tetragonal TiTaAl2 [P4/mmm], Zn(Al) center, 1 out of 16 by hybrid DFT (HSE06) => DOS near E_F (about ±0.4 eV) 0.443 states/eV per atom
tetragonal InGa4BAs6 [P-4m2], Sn(In) center, 1 out of 4 by DFT (r2SCAN) => substitution energy E_sub 1.17 eV
rhombohedral IrPt2Sn4 (11-20) surface [R-3m], 10.6 Å thin film by DFT (r2SCAN) => average distance from each atom to its closest neighbor 2.647 Å, geometric slab thickness excluding atomic radii 8.987 Å, minimum interatomic distance 2.599 Å
Sc4BiTe3 [Pmmm] by DFT (PBEsol) => DOS near E_F (about ±0.4 eV) 0.677 states/eV per atom
tetragonal CaMg6Y [P4/mmm], Li(Mg) center (site 1 of 2), 1 out of 24 by MS0 (remark: doubtful: it includes the strain energy of another functional's geometry) => substitution energy E_sub 0.17 eV
trigonal Cr3HfTi2N6 [P3m1] by M06-SX => maximum spin magnetic moment on a single atom 2.908 μB
rhombohedral Ti2PSe2 [R-3m], nanosheet, 1-layer-thick film by HISS => electron work function 5.42 eV
monoclinic Pt2SSe2Te [P21], nanosheet, 3-layer slab by hybrid DFT (HSE06) => computed energy gap 1.41 eV
orthorhombic NiAu5Cu6 [Cmmm], V(Au) (q = 0) center (site 1 of 3), 36-site supercell by DFT (r2SCAN) => DOS near E_F (about ±0.4 eV) 0.348 states/eV per atom
Zn2InSiAs4 [Fmm2] by DFT (r2SCAN) => lattice constant a 8.050 Å, lattice parameter b 8.055 Å, unit cell dimension c 11.45 Å, density 5.130 g/cm³, average distance from each atom to its closest neighbor 2.420 Å, mean nearest-neighbour (NN) distance of indium for a coordination number of 4 2.627 Å
monoclinic PbMn2I6 [C2/m], Pb(I) (q = 0) center (next to 1 Mn and 2 Pb), 36-site supercell by BEEF-vdW => net spin magnetisation per cell 39 μB, maximum spin magnetic moment on a single atom 4.400 μB
elpasolite K2NaCrF6 (110) surface, 5.8 Å thin film by hybrid DFT (HSE06) => average distance from each atom to its closest neighbor 2.077 Å, geometric slab thickness excluding atomic radii 5.099 Å, minimum interatomic distance 1.859 Å
orthorhombic TaCuGe (001) surface [Pnma], 7.4 Å thin film by DFT (PBEsol) => DOS near E_F (about ±0.2 eV) 0.526 states/eV per atom
cubic Cs2ThI6 (111) surface [Fm-3m], 6.9 Å thin film by DFT (r2SCAN) => electron affinity (EA) 2.62 eV
orthorhombic Sc2InAlN4 [Cmmm] by DFT (r2SCAN) => lattice constant a 6.285 Å, lattice parameter b 8.916 Å, unit cell dimension c 3.124 Å
trigonal ordered PtS0.8Se1.2 [P-3m1] by HSE06+D3(BJ) => computed maximum bandgap in the neighbourhood of the Fermi energy 0.428 eV, computed occupied-unoccupied gap 0.428 eV
monoclinic Au3Ag6In2 (001) surface [C2/m], 10.1 Å thin film by DFT (r2SCAN) => electron work function 4.21 eV
MoTlOCl4, N substituting for O in a sheet, 1 in 4 by DFT (r2SCAN) => electron affinity (EA) 6.12 eV
hexagonal CsNiBr3 (cesium nickel bromide) [P63/mmc] by HISS => computed energy gap 4.17 eV
trigonal Pt3SeS3Te2 [P3m1], Li(i) (q = 0) center, 36-site supercell by rVV10 => DOS near E_F (about ±0.4 eV) 0.351 states/eV per atom
orthorhombic Sr2Pt4Ga3Si [C222], Ge(Ga) center (4-fold site), 1 out of 9 by MACE-MPA-0 (machine-learned potential) (remark: doubtful: it relaxed to a cell whose proportions differ from the given one's by over 8%) => substitution energy E_sub 0.24 eV
UReB4 [Cmmm], (010) surface, 4.6 Å film by hybrid DFT (HSE06) (remark: doubtful: it includes the strain energy of another functional's geometry) => surface energy σ 3.00 J/m^2
Ga13Pb2Al10N25 [P1], far pair by hybrid DFT (HSE06) => computed maximum bandgap in the neighbourhood of the Fermi energy 2.134 eV, computed occupied-unoccupied gap 0.926 eV
CrRuIrGa, (110)-oriented film, roughly 10 angstroms thick by DFT (r2SCAN) (remark: not the ground state) => net magnetization 0.59 μ_B/atom